Simulation summary

Within r²SCAN+rVV10, Cs2SnGeS4 (P21/c) is found to have a net magnetic moment of 0.00 μB/atom.

orthorhombic OsSeS (Pmn21, no. 31) was studied in r2SCAN, where its computed band gap equals 0.40 eV.

orthorhombic RuMo3TaTi2 (Pnma, no. 62) (compare: mixture) was studied in PBEsol, where its volume in PBEsol equals 15.28 Å³ per atom and its formation energy in PBEsol equals -0.312 eV per atom.

Within HSE06, (CO2)3(BCl3) (R3) is found to have a computed band gap of 6.29 eV.

c-boron arsenide was studied in HSE06, where its net magnetic moment equals 0.00 μB/atom.

The (110) face of tetragonal Rh4Y5Ge10 (P4/mbm, no. 127) was studied in r2SCAN, where its surface energy equals 1.29 J/m2.

Within r²SCAN+U, kusachiite (copper bismuthate) is found to have a net magnetic moment of 0.00 μB/atom.

monoclinic Bi16Te23 (C2/m, no. 12) was studied in PBEsol, where its volume equals 43.6 Å³/atom.

Within r2SCAN, orthorhombic Sm2Li2Ge3 (Cmcm, no. 63) (remark: 4f moments left out) is found to have a net magnetic moment of 0.00 μB/atom.

The (100) face of tetragonal yttrium orthovanadate (I41/amd, no. 141) was studied in r2SCAN, where its surface energy equals 0.64 J/m2.

The (0001) face of rhombohedral B13C2 (R-3m, no. 166) was studied in r2SCAN, where its work function equals 5.26 eV.

Within r2SCAN, rhombohedral V2Al7Be2RbO18 (R-3m, no. 166) is found to have a formation energy of -3.01 eV/atom.

Experiment gives Mn3Ga (tetragonal, I4/mmm) a density of 7184 kg/m³ (300 K, from X-ray cell). Within r2SCAN, D019 Mn3Ga (P63/mmc) is found to have a density of 6.70 g/cm³, an energy above competing phases of 19 meV/atom, a cohesive energy of 3.28 eV/atom and a states at Fermi level of 0.59 per eV per atom.

The (20-1) face of monoclinic ReW7AgBa15O40 (Cm, no. 8) was studied in r2SCAN, where its surface energy equals 0.57 J/m2.

SrTh2GeBiSb (P3m1) was studied in r²SCAN+rVV10, where its volume equals 32.8 Å³/atom.

Within r2SCAN, the (331) face of cubic FeTcV2 (Fm-3m, no. 225) is found to have a work function of 4.27 eV.